{"compound": "PbGe3", "space_group": "P-4m2", "method": "r2SCAN+rVV10", "volume [A^3/atom]": 26.7}
{"compound": "W4B3(001) surface", "space_group": "C2/m", "method": "r2SCAN", "surface energy per unit area [J/m^2]": 2.90}
{"compound": "BiOS", "space_group": "Cmce", "method": "r2SCAN", "calculated direct band gap [eV]": 0.92}
{"compound": "CdHg2TeSe2", "space_group": "Cmc2_1", "method": "r2SCAN+rVV10", "ΔEf [eV atom⁻¹]": -0.34}
{"compound": "V5Ca3O12", "space_group": "R-3c", "method": "r2SCAN+U", "calculated energy gap [eV]": 0.49}
{"compound": "Cu2InAlSeS3", "space_group": "P1", "method": "HSE06 with spin-orbit coupling where it matters, averaged at 300 K, over all directions", "avg. mh* at the HSE06 level [m_e]": 0.97}
{"compound": "Ga2Fe8Sc6B32O", "space_group": "Cm", "system": "spin-restricted", "method": "r2SCAN", "volume [A^3/atom]": 8.7}
{"compound": "VCdCuO4(010) surface", "space_group": "Cmcm", "method": "r2SCAN+U+rVV10", "surface energy per unit area [J/m^2]": 0.71}
{"compound": "Ba2MgTeO6", "space_group": "Fm-3m", "method": "HSE06", "calculated direct band gap [eV]": 3.99}
{"compound": "Sc15C19", "space_group": "P4/mnc", "method": "r2SCAN", "elongation of the crystal's equilibrium form": 1.28, "flatness of the equilibrium crystal habit": 1, "fractional area of the dominant set of symmetry-equivalent faces on the Wulff polyhedron [%]": 36, "mean specific surface energy of the Wulff polyhedron [J/m^2]": 1.646, "energy of formation for a particle 5 nanometres in size [eV atom⁻¹]": -0.401, "particle sphericity from the Wulff construction": 0.93}
{"compound": "La3SbN2", "space_group": "P-3m1", "method": "HSE06", "calculated energy gap [eV]": 0.00}
{"compound": "Cu6ZnAl3", "space_group": "P21/m", "system": "(101) surface", "method": "the study of adsorption in HSE06 (starting from r2SCAN's structures)", "hybrid-DFT (HSE06) adsorption energy for *Cl [eV]": -0.632}
{"compound": "Ti2ZrGe", "space_group": "Cmcm", "method": "r2SCAN", "elongation of the crystal's equilibrium form": 1, "flatness of the equilibrium crystal habit": 1.04, "mean specific surface energy of the Wulff polyhedron [J/m^2]": 1.929, "energy of formation for a particle 5 nanometres in size [eV atom⁻¹]": -0.342, "particle sphericity from the Wulff construction": 0.94}
{"compound": "Al8In3TlP12", "space_group": "P1", "method": "DD-RSH-CAM with spin-orbit coupling", "calculated energy gap [eV]": 2.41}
{"compound": "CaPt7S8O32", "space_group": "P-1", "method": "HSE06", "total magnetic moment per atom [Bohr magnetons per atom]": 0.00}
{"compound": "Pd4Ca3P4", "space_group": "Immm", "method": "r2SCAN", "total magnetic moment per atom [Bohr magnetons per atom]": 0.00}
{"compound": "Ca2Bi", "space_group": "I4/mmm", "method": "r2SCAN", "total magnetic moment per atom [Bohr magnetons per atom]": 0.00}
{"compound": "Pd7ScSi2(100) surface", "space_group": "I4/mmm", "method": "r2SCAN", "vacuum work function [eV]": 4.54}
{"compound": "WTi2O6", "space_group": "P-31m", "method": "r2SCAN+U+rVV10", "mass per unit volume [g/cm3]": 6.54, "signed distance to the hull of all other phases (positive above) [meV per atom]": 52}
{"compound": "ReIrGa2", "space_group": "Fm-3m", "method": "r2SCAN", "bulk modulus B [GPa]": 237}
{"compound": "Zn2Ag13", "space_group": "P-1", "method": "r2SCAN+rVV10", "bulk modulus B [GPa]": 108}
{"compound": "Ca2DyRuO6", "space_group": "C2/m", "method": "r2SCAN+rVV10", "DOS effective mass of electrons mde [m_e]": 2.01, "DOS effective mass md* for holes [m_e]": 5.46, "minimum energy separation to the next conduction band for states near the CBM [eV]": 0.30, "effective electron mass mn* in the direction of lowest mass [m_e]": 0.71, "electron effective mass in the heaviest direction [m_e]": 1.20, "splitting between the spin-up and spin-down conduction band minima [eV]": 0.00}
{"compound": "Mg2BaO3", "space_group": "Immm", "system": "beryllium interstitial defect", "method": "the study of a defect (r2SCAN, against HSE06's band edges, with one trapped carrier's self-interaction removed)", "midgap interstitial formation energy E_form relative to the elemental phase [eV]": 0.29}
{"compound": "MnV6Si(100) surface", "space_group": "Pm-3", "method": "r2SCAN", "surface energy per unit area [J/m^2]": 2.57}
{"compound": "hexagonal TaSi2", "system": "niobium dissolved at low concentration", "method": "r2SCAN", "ΔH_sol(Nb on Ta site) [eV]": -1.62, "Ta-site substitutional solution enthalpy of Nb at solute saturation [eV]": 0.00, "volume change per Nb atom substituting for Ta [Å³]": 0.4, "Nb–vacancy binding energy for Nb on the Ta site [eV]": -0.01}
{"compound": "WRu2Be", "space_group": "Fm-3m", "system": "(110) surface", "method": "r2SCAN", "vacuum work function [eV]": 4.87}
{"compound": "Au2La", "space_group": "P6/mmm", "method": "r2SCAN", "total magnetic moment per atom [Bohr magnetons per atom]": 0.00}
{"compound": "MAX-phase GaTi2C", "method": "PBEsol", "modulus of elasticity in shear [GPa]": 118, "elastic modulus (E) [GPa]": 280}
{"compound": "CdMgSe2", "space_group": "P-4m2", "system": "substitutional sodium on the cadmium site", "method": "the study of a defect (r2SCAN+rVV10, along one configuration coordinate)", "full width at half height of the defect luminescence band at 300 K [eV]": 0.36, "Huang–Rhys parameter S of the defect center": 16.6}
{"compound": "Hf2Sn", "space_group": "Pnma", "system": "(210) surface", "method": "r2SCAN", "remark": "on (210), next to Hf", "r²SCAN barrier height ΔE‡ for dissociating adsorbed H2O [eV]": 0.27, "dissociative chemisorption energy of H2O with fragments on neighbouring sites at the r²SCAN level [eV]": -3.79, "H2O dissociation TS energy (r2SCAN) [eV]": -0.626}
{"compound": "TiSn2O4", "space_group": "P42/mbc", "system": "compare: mixture", "method": "PBEsol", "GGA-PBEsol atomic volume [A^3/atom]": 15.16, "PBEsol formation energy [eV atom⁻¹]": -2.089}
{"compound": "ThFeAl4", "space_group": "Cmcm", "method": "r2SCAN", "mean formation energy of a set of vacancies [eV]": 1.36}